First-principles data

harmonic transition-state theory on rev-vdW-DF2 run on dissociation of adsorbed CCOH into adsorbed CCO and H on Ir(100) (remark: this method missed its lab check on barriers) finished: log10 of the forward rate constant in s⁻¹ (200 °C) = 3.6, log10 of the forward rate constant in s⁻¹ (300 °C) = 5.3, log10 of the forward rate constant in s⁻¹ (400 °C) = 6.5, log10 of the backward rate constant in s⁻¹ (300 °C, per site at unit coverages) = -0.4
GGA-PBEsol run on AlN(10-10) passivated with one NH2 group on every outermost Al and one H atom on every outermost N, band of the symmetric Si-C stretch of CH3 bonded to Si (mixed with the Al-N stretch of NH bonded to Al and Si; Si-N stretch of NH bonded to Al and Si; the lower in wavenumber of 2 such; one mode per cell) at the reacting site after the step N-H* + SiMe3(NMe2) → N-SiMe3* + HNMe2, 0.9 nm² cell (remark: not checked against measurements; the product may have lower forms; less sure, as it couples to atoms that were held) finished: infrared intensity (per cell, field normal to the surface) = 2.7 km/mol
r2SCAN+rVV10//rev-vdW-DF2 run on dissociation of adsorbed N2O into adsorbed NO and N on Ru(0001) with 1.9 preadsorbed Cp ligands per nm², 1.59 nm² cell (remark: not checked against measurements) finished: reaction energy (each species adsorbed separately) = -2.08 eV
RPBE ΔSCF on r2SCAN+rVV10 geometries run on clean TiN(100) slab, surface Ti atom (bonded to 5 N, and to Al of the adsorbate; 0.1 Å below the adsorbate-free surface's top heavy atom) beside the adsorbed product of the step AlCl3 → AlCl2* + Cl*, coverage 0.86 per nm² (remark: its lab check passed, but had no case like this; its calibration, in a metal, may not carry over; the product may have lower forms) finished: core-level Ti 2p3/2 binding energy (from the Fermi level, calibrated to one measured line) = 454.64 eV